Calculated properties

## coesite (SiO2) (space group C2/c)
HSE12s results
computed maximum bandgap in the neighbourhood of the Fermi energy: 8.184 eV
computed HOMO-LUMO energy gap ΔE_HL: 8.184 eV
measured: SiO2 (phase not stated): band gap = 8.95 eV

## ordered Sn0.5Ge0.5 (space group P6_3mc, hexagonal), (10-10) facet, H-passivated thin film, t = 3.7 Å
DFT-LDA results
remark: doubtful: it includes the strain energy of another functional's geometry
surface formation energy with respect to the bulk and H2 molecules: 0.303 J/m^2

## Rh2Al5 (space group P63/mmc)
r2SCAN+D3(BJ)-ATM+SOC results
remark: doubtful: it includes the strain energy of another functional's geometry
enthalpy of formation: -0.79 eV/atom

## antimony phosphide (space group R3m, rhombohedral), sheet, 2-layer slab
rVV10 results
remark: doubtful
ionization potential: 3.92 eV

## MgAgCl3 (space group P-31m)
DFT (PBEsol) results
bulk modulus: 26 GPa

## Sc4Al4SO11 (space group P1, triclinic), near pair
HSE06 hybrid DFT results
computed maximum bandgap in the neighbourhood of the Fermi energy: 4.860 eV
computed HOMO-LUMO energy gap ΔE_HL: 4.860 eV
E_int of the pair (< 0 for attraction): -0.795 eV

## ordered Cd0.25Zn0.75Te (space group Cm, monoclinic), (010) facet, film thickness 6.5 Å
HISS+SOC results
electron affinity (EA): 3.35 eV

## Hf2Nb2CN2 (space group Imm2, orthorhombic), niobium-site tantalum (5-fold site), 25% Ta doping
OFR2 results
near-Fermi-level density of states (DOS, window half-width ≈ 0.4 eV): 0.410 states/eV per atom

## CuMnTe2 (space group P-4m2), neutral Cu-on-Mn antisite, 32-atom cell
PBEsol+DMFT results
largest lasting magnetic moment of any d shell in the paramagnetic regime: 4.165 μ_B
largest instantaneous d-shell magnetic moment: 4.243 μ_B

## Au2Cu8Ge, (100) film, thickness: approx. 13 Å, indexing: ordered cell, substitution: Pt for outermost Au
r2SCAN meta-GGA results
near-Fermi-level density of states (DOS, window half-width ≈ 0.2 eV): 0.336 states/eV per atom

## Cu3TaS3Te (space group R3m), neutral Ta interstitial, 32-atom cell, from the pure elements
r2SCAN meta-GGA results
formation enthalpy: 3.66 eV

## strontium nitride hydride (space group R-3m, rhombohedral), (10-10) facet, film thickness 6.5 Å
PET-MAD-S 1.6+D3(BJ) (machine-learned potential) results
E_surf: 1.25 J/m^2

## SrTcO3 (space group C2/m), (100) surface, 18.2 Å film
DFT-LDA results
ionization potential: 3.47 eV

## CaIrFeGe2 (space group I-4m2, tetragonal), (100) facet, film thickness 4.1 Å
DFT (PBEsol) results
computed energy band gap: 0.00 eV

## Ti2Cu3Al (space group Cmmm, orthorhombic)
EAM (force field) results
remark: doubtful: it relaxed to a cell whose proportions differ from the given one's by over 8%
volume: 14.7 Å³ per atom

## PdNiAuIn2 (space group P3m1, trigonal), (11-20) facet, film thickness 4.3 Å
HSE06 hybrid DFT results
remark: doubtful
near-Fermi-level density of states (DOS, window half-width ≈ 0.2 eV): 0.423 states/eV per atom